{"compound": "CoNiAs", "space_group": "Pnma", "system": "(010) face, 7.0 Å thick", "method": "MACE-MPA-0 (machine-learned potential)", "surface energy γ [J m-2]": 1.45}
{"compound": "SrZnSb2", "space_group": "I4/mmm", "system": "(100) surface, 4.4 Å film", "method": "PET-OMat-S (machine-learned potential)", "surface energy γ [J m-2]": 0.39}
{"compound": "Ti2RhSi2", "space_group": "P4/mbm", "system": "(100) face, 6.1 Å thick", "method": "DFT (LDA)", "remark": "doubtful: it includes the strain energy of another functional's geometry", "surface energy γ [J m-2]": 2.63}
{"compound": "TiCoAl", "space_group": "Cmcm", "system": "(001) face, 8.0 Å thick", "method": "hybrid DFT (HSE06)", "remark": "doubtful: it includes the strain energy of another functional's geometry", "surface energy γ [J m-2]": 2.26}
{"compound": "WPt5", "space_group": "Cmmm", "system": "(100) face, 5.8 Å thick", "method": "HISS", "remark": "doubtful: it includes the strain energy of another functional's geometry", "surface energy γ [J m-2]": 2.52}
{"compound": "MgTi4N5", "space_group": "Immm", "system": "(001) face, 22.4 Å thick", "method": "HISS", "remark": "doubtful: it includes the strain energy of another functional's geometry", "surface energy γ [J m-2]": 3.26}
{"compound": "TiNb4", "space_group": "C2/m", "system": "(100) face, 13.4 Å thick", "method": "WC", "remark": "doubtful: it includes the strain energy of another functional's geometry", "surface energy γ [J m-2]": 2.59}
{"compound": "silver gallium oxide (AgGaO2)", "space_group": "Pna2_1", "system": "(010) face, 14.2 Å thick", "method": "PET-MAD-S 1.6 (machine-learned potential)", "surface energy γ [J m-2]": 1.17}